DFT results

Q: What does r²SCAN+rVV10 give for tetragonal Mg$_4$Hg$_3$Ga in P4/mmm, tetragonal?
A: The volume is 19.8 Å3/atom.

Task: estimate the r²SCAN result for cubic La$_4$Os$_6$O$_{19}$ in I23, cubic.
Answer: formation enthalpy -2.09 eV per atom

Q: What does isotropic Eliashberg theory in PBEsol give for hexagonal HoCd$_2$ in P6/mmm, hexagonal?
A: The isotropic Migdal–Eliashberg critical temperature is 0.4 K.

Q: What does r²SCAN give for tetragonal ThCo$_2$Ge$_2$ in I4/mmm, tetragonal?
A: The maximum local magnetic moment is 0.99 μ_B, the volume magnetization μ$_{0M}$ is 0.25 T, the absolute spin polarisation at the Fermi level is 7 % and the energy of the lowest non-ferromagnetic order relative to the ferromagnetic state is 8 meV per magnetic atom.